{"compound": "ordered ThNBr0.5Cl0.5", "space_group": "P21/m", "system": "S substituting for Br, substituted fraction x = 1/4", "method": "HSEsol", "calculated largest gap near E_F [eV]": 2.716, "calculated electronic gap between occupied and empty levels [eV]": 0.379, "net spin magnetization integrated over the cell [Bohr magnetons]": 1, "maximum local spin moment [Bohr magnetons]": 0.550}